Li2 O4 Si1 Sr1 in I-42m, element: Li, temperature: 1200, vacancies: 2 by PET-MAD, by classical dynamics (remark: an upper limit) -> log10 of the Li tracer diffusion coefficient (or its upper bound) at 1200 K with 2% Li vacancies, from MD with a universal interatomic potential -7.19 cm²/s, log₁₀ Li-ion conductivity (or upper bound) at 1200 K with 2% Li vacancies from MD with a universal interatomic potential -2.68 S/cm